Task: estimate the r2SCAN result for the (031) surface of Ho6TlGa2 [Immm].
Answer: E_surf 1.26 J/m^2

Q: What does r2SCAN give for monoclinic Ti3W(20-3) surface [#11]?
A: The E_surf is 2.08 J/m^2.

Q: What does r²SCAN+rVV10 give for trigonal Mo3I8 [#164] (remark: the magnetic order is undecided)?
A: The largest atom-resolved magnetic moment is 2.11 μ_B, the magnetization is 0.00 T, the absolute DOS spin polarization at EF is 0.00 % and the energy by which FM order is favored over the best competing order is -2 meV per magnetic atom.

Task: estimate the LDA result for tetragonal Nb5Cu4Si4 [#87].
Answer: mass per unit volume 7.70 g cm⁻³, signed distance to the hull of all other phases (positive above) -14 meV atom⁻¹ and electronic DOS g(EF) 0.30 per eV per atom